{"formula": "tantalum(IV) selenide (TaSe2)", "sg": "R-3m, no. 166", "case": "biaxially strained by +3% in the (0001) plane, cell otherwise fixed", "xc": "r²SCAN+D3(BJ)", "remark": "without LO-TO splitting", "highest optical phonon frequency at Γ [1/cm]": 254}
{"formula": "BaRh2GaAs", "sg": "I4mm, no. 107", "xc": "r²SCAN", "mean atomic volume [Å³ per atom]": 21.4}
{"formula": "Ag2NaInBr4", "sg": "P2/m, no. 10", "xc": "HSE", "mean atomic volume [Å³ per atom]": 28.3}
{"formula": "SrYAl4", "sg": "I-4m2, no. 119", "xc": "GGA-PBEsol", "formation energy [eV/atom]": -0.26}
{"formula": "V6RhPd", "sg": "Pm-3, no. 200", "xc": "r²SCAN", "average DOS within approximately ±0.2 eV of the Fermi level [states/eV per atom]": 1.136}
{"formula": "LiAg3I4", "sg": "I-42m, no. 121", "xc": "PET-OMAD-S (machine-learned potential)", "arithmetic mean of the Voigt and Reuss shear moduli [GPa]": 5.21, "VRH Young's modulus [GPa]": 14.56, "second-order elastic constant C11 [GPa]": 27.67, "second-order elastic constant C12 [GPa]": 21.80, "second-order elastic constant C13 [GPa]": 21.68, "second-order elastic constant C33 [GPa]": 27.51}
{"formula": "Hf3Co6Al2In", "sg": "Immm, no. 71", "xc": "vdW-DF", "theoretical energy band gap [eV]": 0.00}
{"formula": "ordered Zn0.75Cd0.25S0.25Se0.25Te0.5", "sg": "Cm, no. 8", "xc": "Stillinger-Weber (force field)", "arithmetic mean of the Voigt and Reuss shear moduli [GPa]": 29.76, "VRH Young's modulus [GPa]": 78.03, "Γ-point frequency of the computational cell's topmost phonon branch [1/cm]": 410.6, "enthalpy of mixing ΔH_mix from the I-42m end members Cd4SSeTe2 and Zn4SSeTe2 [meV/atom]": 7.503, "ν_VRH": 0.311, "longitudinal acoustic velocity (polycrystalline average) [km/s]": 4.492}
{"formula": "In3Al3Sb2As4", "sg": "P3m1, no. 156", "xc": "r²SCAN", "mean atomic volume [Å³ per atom]": 27.8}
{"formula": "Ba3OTe2", "sg": "P-3m1, no. 164", "xc": "GGA-PBEsol", "electron effective mass m* [mₑ]": 0.39}
{"formula": "CaAg2SiSTe3", "sg": "Cm, no. 8", "xc": "r²SCANh+SOC", "theoretical energy band gap [eV]": 2.08}
{"formula": "Au3Zn", "sg": "P4/mmm, no. 123", "xc": "r²SCAN", "lattice constant a [Å]": 3.031, "cell parameter along the c axis [Å]": 7.213, "density ρ [g/cm^3]": 16.45, "mean NN distance [Å]": 2.748}